Simulation summary

Compound; Symmetry; experimental value; Functional; Result
ZrSi5C3Ge3; P3m1; -; DFT (PBEsol); "density 4.128 g/cm³; mean distance to the nearest neighbour 2.081 Å; lattice constant a 3.517 Å; lattice constant c 18.24 Å; mean distance from the Zr site to its 3 nearest neighbours 2.138 Å"
KMnP2S7; C2; -; DFT (PBE); "density 2.262 g/cm³; mean distance to the nearest neighbour 2.195 Å; lattice constant a 8.683 Å; lattice constant b 9.930 Å; lattice constant c 6.549 Å; β of the conventional cell 98.45 °"
Cr₃VSi₄; No. 146; -; DFT (PBEsol); "density 5.471 g/cm³; mean distance to the nearest neighbour 2.314 Å; lattice constant a 6.474 Å; lattice constant c 8.008 Å; mean distance from the V site to its 13 nearest neighbours 2.628 Å"
SnMoTe₄; No. 10; -; r²SCAN+rVV10; "density 6.916 g/cm³; mean distance to the nearest neighbour 2.764 Å; lattice constant a 6.245 Å; lattice constant b 3.726 Å; lattice constant c 7.506 Å; β of the conventional cell 94.69 °"
ScGaAl₂N₄; No. 111; -; DFT (PBEsol); "density 4.017 g/cm³; mean distance to the nearest neighbour 1.938 Å; lattice constant a 4.511 Å; lattice constant c 4.563 Å; mean distance from the Sc site to its 4 nearest neighbours 2.052 Å"
Hf2ZrGeO8; Pmm2; -; DFT (PBEsol); "density 8.377 g/cm³; mean distance to the nearest neighbour 2.003 Å; lattice constant a 3.499 Å; lattice constant b 3.510 Å; lattice constant c 10.47 Å; mean distance from the Ge site to its 4 nearest neighbours 1.963 Å"
CaF2; Pnnm; CaF2 (Fm-3m): density = 3.18 g/cm³ (natural); DFT (PBEsol); "density 2.745 g/cm³; mean distance to the nearest neighbour 2.244 Å; lattice constant a 5.158 Å; lattice constant b 5.160 Å; lattice constant c 3.549 Å; mean distance from the F site to its 3 nearest neighbours 2.257 Å"
LiDy₄FeCd₂; No. 166; -; DFT (PBEsol); "density 8.280 g/cm³; mean distance to the nearest neighbour 2.980 Å; lattice constant a 5.131 Å; lattice constant c 24.74 Å; mean distance from the Fe site to its 8 nearest neighbours 3.011 Å"
Mg₅Zn₃S₄Se₄; No. 8; -; r2SCAN meta-GGA; "density 3.426 g/cm³; mean distance to the nearest neighbour 2.439 Å; lattice constant a 26.43 Å; lattice constant b 4.021 Å; lattice constant c 6.974 Å; β of the conventional cell 95.11 °"
ZrSe₂; No. 137; ZrSe2 (P-3m1): density = 5.47 g/cm³; PBE+D3(BJ); "density 5.892 g/cm³; mean distance to the nearest neighbour 2.678 Å; lattice constant a 4.602 Å; lattice constant c 6.630 Å; shortest distance from Zr to another atom 2.678 Å"
Mg₂SnSiO₆; No. 146; -; DFT (PBEsol); "density 4.821 g/cm³; mean distance to the nearest neighbour 1.886 Å; lattice constant a 5.046 Å; lattice constant c 13.66 Å; mean distance from the Si site to its 6 nearest neighbours 1.830 Å"
Tl₆WO₆; No. 148; -; DFT (PBE); "density 7.951 g/cm³; mean distance to the nearest neighbour 2.155 Å; lattice constant a 9.757 Å; lattice constant c 11.45 Å; mean distance from the W site to its 6 nearest neighbours 1.953 Å"
Hg₂SSe; No. 156; -; DFT-LDA; "density 8.031 g/cm³; mean distance to the nearest neighbour 2.565 Å; lattice constant a 4.211 Å; lattice constant c 13.79 Å; mean distance from the Hg site to its 4 nearest neighbours 2.582 Å"
InSbO₂; No. 166; -; DFT (PBEsol); "density 6.807 g/cm³; mean distance to the nearest neighbour 2.450 Å; lattice constant a 3.430 Å; lattice constant c 19.29 Å; mean distance from the Sb site to its 6 nearest neighbours 2.333 Å"
Ni₂NCl; No. 115; -; DFT (PBEsol); "density 5.573 g/cm³; mean distance to the nearest neighbour 1.959 Å; lattice constant a 2.924 Å; lattice constant c 5.813 Å; mean distance from the Ni site to its 2 nearest neighbours 1.844 Å"
KHgSb; No. 186; -; DFT (PBEsol); "density 5.166 g/cm³; mean distance to the nearest neighbour 3.020 Å; lattice constant a 4.819 Å; lattice constant c 11.56 Å; mean distance from the Hg site to its 3 nearest neighbours 2.790 Å"